DFT results

crystal & space group & theory & result \\
\hline
monoclinic GaSbTa₂O₈ & P2 & hybrid DFT (HSE06) & mean Sb–neighbor distance (2 nearest neighbors) 2.164 angstrom; mean Ga–neighbor distance (2 nearest neighbors) 1.925 angstrom \\
monoclinic ordered Ba₀.₅Sr₁.₅MgSb₂ & Cm & DFT (r2SCAN) & mean Sb–neighbor distance (2 nearest neighbors) 2.941 angstrom \\